DFT results

Q: What does r2SCAN give for a sheet of Ga2TeSe (remark: doubtful)?
A: The IP is 5.39 eV.

Task: estimate the MS2 result for a 2D slab of PtZrS2Se2 (+4.5% uniaxial strain along the shortest lattice vector) (remark: doubtful).
Answer: CBM depth below vacuum 5.22 eV